Cr3TlO8 in C2/m; r²SCAN+U; net magnetic moment: 0.0 μB/atom
NiP4 in P21/c; r2SCAN; net magnetic moment: 0.0 μB/atom
ordered PbTe0.5Se0.5 in R-3m; r²SCAN+rVV10; net magnetic moment: 0.0 μB/atom
Cu2BaTe2 in Pnma; r²SCAN+rVV10; net magnetic moment: 0.0 μB/atom
Rh5Ca2B4 in Fmmm; r2SCAN; net magnetic moment: 0.0 μB/atom
Mg2BaS3 in Cmcm; r2SCAN; net magnetic moment: 0.0 μB/atom
LiSbTeO6 in R3; r2SCAN; net magnetic moment: 0.0 μB/atom
TmTe5 in Cmcm; rev-vdW-DF2 (remark: 4f moments left out); net magnetic moment: 0.0 μB/atom